First-principles data

Task: estimate the rev-vdW-DF2 result for the reaction Hf(N(CH3)2)N* → Hf(N(CH3)2)* + N* on Hf/N-terminated HfN(100) (remark: the saddle has no imaginary mode on a rigid slab; the program warned about an electronic state).
Answer: Hf-N distance in the transition state (breaking bond) 3.09 Å, net Bader charge on the adsorbate in the transition state -1.22 e and zero-point correction to the forward barrier -0.03 eV